Formula & System & Theory & Result \\
\hline
oxidative addition reaction Rh(Me-amd)(CO)2(g) + H2S(g) → RhH(Me-amd)(SH)(CO)2(g) & Me-amd: N,N'-dimethylacetamidinate & ωB97X-D3(BJ) & Hirshfeld charge of Rh in the first reactant 0.22 e; r(S-H) for the reacting bond of reactant 2 1.34 Å; BO_Mayer(S–H) of the reacting bond in reactant 2 0.99; q_Hirshfeld(S) in reactant 2 -0.13 e \\
gas-phase oxidative addition Rh(EtCp)(CO) + HF → RhH(EtCp)F(CO) & - & ωB97X-D3(BJ) & Hirshfeld charge of Rh in the first reactant 0.21 e; r(F-H) for the reacting bond of reactant 2 0.93 Å; BO_Mayer(F–H) of the reacting bond in reactant 2 0.97; q_Hirshfeld(F) in reactant 2 -0.22 e \\
Rh(CH2CHCH2)(CO)2 + PH3 → RhH(CH2CHCH2)(PH2)(CO)2 (gas phase, oxidative addition) & - & ωB97X-D3(BJ) & Hirshfeld charge of Rh in the first reactant 0.16 e; r(P-H) for the reacting bond of reactant 2 1.42 Å; BO_Mayer(P–H) of the reacting bond in reactant 2 0.98; q_Hirshfeld(P) in reactant 2 0.02 e \\